Calculated properties

Crystal, Space group, Functional, Result
SrVAsO6, P312, PET-OMat-S (machine-learned potential), bulk modulus 106 GPa
tetragonal Ir3Pb2Al, P4/mmm, HSE, volume 16.9 Å³/atom